Calculated properties

- wurtzite AlN with Mg on 12.5% of the cation sites and compensating vacancies on 4.17% of the N sites, stress-free, one quasi-random Al42Mg6N46 cell, uniform polarization reversal through the layered hexagonal structure: r2SCAN+rVV10 spontaneous polarization Ps (half the switched charge along c) 120.4 μC/cm2, mean anion displacement relative to the cations 1.128 Å, average effective charge carried by an anion during switching -2.98 e
- Hf0.5Zr0.5O2 in space group Pca2₁ (No. 29), (101) film at +2% biaxial strain, one quasi-random Hf16Zr16O64 cell, uniform polarization reversal with the polar and spacer layers swapping roles: DFT-LDA (remark: not checked against measurements) spontaneous polarization Ps (half the switched charge along c) 51.4 μC/cm2